DFT results

## WTi2VS8 in #35, +3.6% biaxial (001) strain at constant perpendicular cell length
GFN1-xTB (tight binding) results
remark: doubtful: it relaxed to a cell whose proportions differ from the given one's by over 8%
computed band gap E_g: 0.00 eV

## Sn3GeO8 in C2/m
GLLB-SC results
computed minimum direct band gap: 2.913 eV

## FeInAsS in P4/nmm
DFT-PBE results
magnetization M: 0.78 Bohr magnetons per atom

## PtNiGeSi in Pmc21, +1% biaxial strain in the (001) plane
DFT-PBEsol results
longest Si bond length in the first coordination shell: 2.466 Å
strain along the (001) plane normal: -0.965 %

## half-Heusler ScNiBi
DFT-PBEsol results
B_0: 101 GPa

## ordered AlP0.8As0.2 in #82, under biaxial strain of -3% in the (001) plane
GW (G₀W₀@PBE) results
computed band gap E_g: 2.01 eV

## PtSe2, sheet, +0.5% in-plane uniaxial strain perpendicular to the shortest lattice vector
LAK results
remark: doubtful
average electron effective mass: 0.32 m0

## PbSnO2, sheet, under an in-plane biaxial strain of +4%
DFT-PBE results
average nearest-neighbor distance: 2.331 Å
thickness d from the bottommost to the topmost atom: 2.268 Å
shortest bond length from Sn to its first coordination sphere: 2.319 Å
longest Sn bond length in the first coordination shell: 2.319 Å

## Co4HfZrSi4 in C2/m
SevenNet-0 (machine-learned potential) results
G_VRH: 55.09 GPa
VRH Young's modulus: 149.5 GPa

## Na2CaSnO4 in #12, under biaxial strain of +0.8% in the (010) plane
DFT-PBEsol results
strain energy E_s: 0.705 meV/atom
direction-averaged in-plane stress σ_ip (positive for tension): 1.273 GPa

## cubic CoZrF6, under biaxial strain of +2% in the (110) plane
DFT-PBEsol results
computed band gap E_g: 0.00 eV

## Sb8Se3Te in P3m1, -2.4% biaxial strain in the (0001) plane
DFT-r2SCAN results
unit cell dimension a: 4.061 Å
lattice parameter c: 24.75 Å
calculated density: 6.287 g/cm3
average nearest-neighbor distance: 2.878 Å
shortest bond length from Te to its first coordination sphere: 2.997 Å
longest Te bond length in the first coordination shell: 3.791 Å